{"formula": "Co diffusion in bulk Ir", "xc": "PBEsol", "remark": "the same calculation in r2SCAN missed its lab check", "substitutional cobalt energy relative to the most stable cobalt state there [eV]": 0.00, "energy difference between the substitutional Co–vacancy pair on Ir sites and the most stable state of Co there [eV]": 1.91}
{"formula": "Co diffusion along the Σ13 (431)[-111] symmetric tilt grain boundary in fcc Cu", "xc": "PBEsol", "remark": "the same calculation in r2SCAN missed its lab check", "substitutional cobalt energy relative to the most stable cobalt state there [eV]": 0.00, "energy difference between the substitutional Co–vacancy pair on Cu sites and the most stable state of Co there [eV]": 0.20, "relative stability of the Co interstitial/interstitialcy (energy above the lowest-energy Co state there) [eV]": 0.14}